DFT results

Formula; Symmetry; Theory; Remark; Enthalpy of formation [eV/atom]; observed
Hg2S2SeTeZn2; Cm, no. 8; PBEsol; -; -0.4; -
AlMg2Pd4Y; R-3m, no. 166; r2SCAN; -; -0.8; -
gallium arsenide; P42/mnm, no. 136; HSE06; -; -0.4; GaAs (F-43m): formation enthalpy -71 kJ/mol (298 K)
Hg2Al5In3Sb8Te2; Pm; r2SCAN; -; -0.2; -
Al6Co3NiW6; P-6, no. 174; PBEsol; -; 0.0; -
AlInB2Sb3As; Cm; rev-vdW-DF2; -; 0.3; -
FeO6Pb2Sn; R3, no. 146; rev-vdW-DF2; doubtful: it includes the strain energy of another functional's geometry; -1.4; -
Cu2In2Te3S; C2; PBEsol; -; -0.3; -